Computed values

Crystal & System & Method & Remark & Mo 3d5/2 core-level binding energy (CLBE, Fermi-level reference, aligned to one measured peak) [eV] & Mo 3d5/2 BE shift from the substrate signal [eV] \\
\hline
Mo(110), with half a layer of O in threefold hollows (2×1) & surface Mo atom (bonded to 2 O and 10 Mo, and to Cl of the adsorbate; 1.1 Å below the adsorbate-free surface's top heavy atom; one of 2 alike) beside the adsorbed product of the step TiCl4 → TiCl3* + Cl*, coverage 0.89 per nm² & PBEsol ΔSCF on r²SCAN+rVV10 geometries & its lab check passed, but had no case like this; the product may have lower forms & 228.29 & 0.39 \\